DFT results

hafnium(IV) sulfide [P63/mmc], Al on the Hf site (Al(Hf)), defect formation energy minimized over growth conditions by r2SCAN+rVV10 with HSE06 band edges => formation energy at the VBM for charge state +1 1.49 eV, formation energy at the VBM for charge state 0 1.58 eV, formation energy at the VBM for charge state -1 1.99 eV
F5 Ga1 Mg1 [C2221], Al on the Mg site (Al(Mg)), defect formation energy minimized over growth conditions by r2SCAN with HSE06 band edges (remark: further charges may be stable) => formation energy at the VBM for charge state +1 -4.89 eV, formation energy at the VBM for charge state 0 1.72 eV, formation energy at the VBM for charge state -1 10.07 eV
luzonite Ga3AlAs4 [P-43m], Al on Ga's site, in the growth that favours it most by r2SCAN with HSE06 band edges => formation energy at the VBM for charge state 0 0.02 eV
distrontium zinc disilicate [P-421m], H at an interstitial site (H(i)), defect formation energy minimized over growth conditions by r2SCAN with HSE06 band edges => formation energy at the VBM for charge state +1 -1.65 eV, formation energy at the VBM for charge state -1 5.95 eV